First-principles data

When a Zn atom (bonded to 4 O; 3.57 Å from the defect) at an O vacancy (charge 0; the missing O was bonded to 2 In and 2 Zn; nearest metals Zn at 1.4 Å, In at 1.8 Å, Zn at 1.9 Å, In at 2.5 Å and In at 3.5 Å) in amorphous In-Ga-Zn oxide (In:Ga:Zn = 2:1:3) is calculated with LAK on r2SCAN geometries (remark: such values missed their lab check; a learned potential made the glass), the C_Q (e²qQ/h) of ⁶⁷Zn is -18.8 MHz.